Computed values

Compound, Symmetry, Functional, Result
tetragonal PdCuAu2, No. 123, r2SCAN, average atomic basin volume of palladium from Bader analysis 15.4 Å³; average atomic basin volume of copper from Bader analysis 11.3 Å³; average atomic basin volume of gold from Bader analysis 17.6 Å³
La8IrCu2, C2/m, r2SCAN, average atomic basin volume of lanthanum from Bader analysis 33.0 Å³; average atomic basin volume of iridium from Bader analysis 32.9 Å³; average atomic basin volume of copper from Bader analysis 28.9 Å³
orthorhombic NbVMo3, No. 63, r2SCAN, average atomic basin volume of niobium from Bader analysis 14.6 Å³; average atomic basin volume of vanadium from Bader analysis 11.1 Å³; average atomic basin volume of molybdenum from Bader analysis 17.3 Å³
monoclinic LuBiO3, No. 15, r2SCAN, average atomic basin volume of lutetium from Bader analysis 12.1 Å³; average atomic basin volume of bismuth from Bader analysis 21.1 Å³; average atomic basin volume of oxygen from Bader analysis 14.8 Å³
monoclinic Bi2S3, No. 12, r2SCAN+rVV10, average atomic basin volume of bismuth from Bader analysis 22.4 Å³; average atomic basin volume of sulfur from Bader analysis 28.5 Å³
L12 NiPt3, No. 221, r2SCAN, average atomic basin volume of nickel from Bader analysis 9.8 Å³; average atomic basin volume of platinum from Bader analysis 15.8 Å³
SrNi4Sn6, I-42m, r2SCAN, average atomic basin volume of strontium from Bader analysis 18.2 Å³; average atomic basin volume of nickel from Bader analysis 14.4 Å³; average atomic basin volume of tin from Bader analysis 23.9 Å³
tetragonal Sc6InSn, No. 123, r2SCAN, average atomic basin volume of scandium from Bader analysis 17.2 Å³; average atomic basin volume of indium from Bader analysis 40.2 Å³; average atomic basin volume of tin from Bader analysis 41.0 Å³
Li2Cu2TiS4, I-42m, r2SCAN, average atomic basin volume of lithium from Bader analysis 3.8 Å³; average atomic basin volume of copper from Bader analysis 14.4 Å³; average atomic basin volume of titanium from Bader analysis 9.5 Å³; average atomic basin volume of sulfur from Bader analysis 31.2 Å³
tetragonal La2MgNi3As4, No. 115, r2SCAN, average atomic basin volume of lanthanum from Bader analysis 21.3 Å³; average atomic basin volume of magnesium from Bader analysis 5.8 Å³; average atomic basin volume of nickel from Bader analysis 14.2 Å³; average atomic basin volume of arsenic from Bader analysis 22.7 Å³
monoclinic Cs2LaNdSe4, No. 10, r2SCAN+rVV10, average atomic basin volume of cesium from Bader analysis 38.6 Å³; average atomic basin volume of lanthanum from Bader analysis 22.4 Å³; average atomic basin volume of neodymium from Bader analysis 20.5 Å³; average atomic basin volume of selenium from Bader analysis 39.9 Å³
tetragonal Mg2CrRh5B2, No. 127, r2SCAN, average atomic basin volume of magnesium from Bader analysis 5.3 Å³; average atomic basin volume of chromium from Bader analysis 10.5 Å³; average atomic basin volume of rhodium from Bader analysis 18.5 Å³; average atomic basin volume of boron from Bader analysis 7.2 Å³
orthorhombic Mg2Rh, No. 63, r2SCAN, average atomic basin volume of magnesium from Bader analysis 6.2 Å³; average atomic basin volume of rhodium from Bader analysis 36.5 Å³
orthorhombic ScHf2Pd4Ge4, No. 71, r2SCAN, average atomic basin volume of scandium from Bader analysis 12.4 Å³; average atomic basin volume of hafnium from Bader analysis 14.2 Å³; average atomic basin volume of palladium from Bader analysis 18.3 Å³; average atomic basin volume of germanium from Bader analysis 18.2 Å³
orthorhombic Y6Ag5Zn, No. 65, r2SCAN, average atomic basin volume of yttrium from Bader analysis 17.3 Å³; average atomic basin volume of silver from Bader analysis 30.5 Å³; average atomic basin volume of zinc from Bader analysis 27.7 Å³
La4NiPd3, Pmm2, r2SCAN, average atomic basin volume of lanthanum from Bader analysis 23.6 Å³; average atomic basin volume of nickel from Bader analysis 23.1 Å³; average atomic basin volume of palladium from Bader analysis 27.3 Å³